Computed values

Al1 Ga3 S4 Se4 Sr2 (No. 6) | rev-vdW-DF2 (remark: doubtful: it includes the strain energy of another functional's geometry) | alloy formation enthalpy from the Cccm parent compounds SrGa2S2Se2 and SrAl2S2Se2 0.712 meV/atom